First-principles data

Task: estimate the DFT (PBEsol) result for Li4Ti4Pt4AlGa3 in I4mm (remark: doubtful: the cell and its end members may not have kept one structure).
Answer: enthalpy of mixing ΔH_mix from the P4/nmm end members LiTiPtGa and LiTiPtAl 0.989 meV/atom

Task: estimate the HSE06+D3 result for a sheet of In2Ga6Se7S in Cm (2 layers).
Answer: energy of cleavage 0.19 J/m²

Task: estimate the optB86b-vdW result for the (100) surface of YMn2Si2 in I4/mmm (7.7 Å film) (remark: doubtful: it includes the strain energy of another functional's geometry).
Answer: γ_surf 2.35 J/m²

Task: estimate the HSE06 hybrid DFT result for HfTi3C2Si2 in No. 6.
Answer: mean density of states in a window of roughly ±0.4 eV centred on EF 0.339 states/eV per atom

Q: What does HSE06 hybrid DFT give for Na2NiCrF7 in Imma?
A: The largest single-site spin moment (m_max) is 2.401 μB.

Task: estimate the HISS+SOC result for the (001) face of barium titanium oxide BaTiO3 in No. 15 (11.9 Å film).
Answer: E_vac − E_VBM 7.11 eV

Q: What does r2SCAN+D3(BJ) give for Ag substituting for Ir (next to 4 Ir and 8 Ta) in Ta3WIr4 in Pmmm (1 in 16)?
A: The substitution energy is 2.05 eV.

Task: estimate the r2SCAN meta-GGA result for the point defect Ag(Ge) (site 2 of 2) in HfGe3O8 in No. 10 (1 in 12).
Answer: net μ_spin per cell 1 μB and largest single-site spin moment (m_max) 0.359 μB